Calculated properties

| crystal | symmetry | system | functional | result |
|---|---|---|---|---|
| F6I2Na3Nb | P-3, #147 | - | r²SCAN+rVV10 | net magnetic moment 0.00 μB per atom |
| M-fergusonite O4SmTa | - | Ca_{Sm} center | the study of a defect (r²SCAN, against HSE06's band edges, with one trapped carrier's self-interaction removed) | defect's classical barrier to capture 2.57 eV; peak energy of the acceptor's emission 3.59 eV; defect's formation energy in mid-gap, under the growth that favours it -0.12 eV |
| Br6Cs2LiSc | P-3m1, #164 | ion: Bi3+ | r²SCAN with spin-orbit coupling, ΔSCF scaled to measurement | energy of Bi³⁺'s A band in absorption 3.28 eV; energy of Bi³⁺'s emission 3.05 eV |
| cubic antiperovskite Ca3OSn | - | - | r²SCAN | net magnetic moment 0.00 μB per atom |